Simulation summary

Crystal & Case & Functional & Equilibrium length of the newly formed Cl-Zn bond in the optimized product structure [Å] & Equilibrium length of the newly formed C-O bond in the optimized product structure [Å] \\
\hline
adsorbate-free wurtzite ZnO(10$\bar{1}$0) & ligand transfer O* + CH3COCl → O-CO(CH3)* + Cl*, which hands Cl to a top Zn atom (originally bonded to 3 O), simulation cell with a 1.34 nm² cross-section parallel to the surface & r²SCAN+rVV10 & 2.40 & 1.30 \\